Computed values

Formula, Symmetry, Case, Method, Remark, Result
amorphous InGaZnO4, -, "O atom (bonded to 2 In and 2 Zn at 2.00 to 2.20 Å), defect-free, quenched sample 1", HSE06 on r²SCAN geometries, such values missed their lab check; a learned potential made the glass, ¹⁷O NMR quadrupolar coupling parameter C_Q -1.92 MHz
monoclinic HfO2, P21/c, "C on O's site next to Si on Hf's site, charge +3, spin 1/2, on the O site with 3 Hf at a mean 2.08 Å, about C1 symmetry, nucleus: C with 2 O at 1.33 to 1.38 Å, 1 Si at 1.84 Å and 1 Hf at 2.71 Å, part of the defect and with the most spin", r²SCAN on HSE06 geometries, in a test radical the isotropic part was over 25% off the all-electron value, "isotropic ¹³C hyperfine coupling constant 163 MHz; dipolar part of the ¹³C hyperfine interaction, (A∥ − A_iso)/2 57.4 MHz"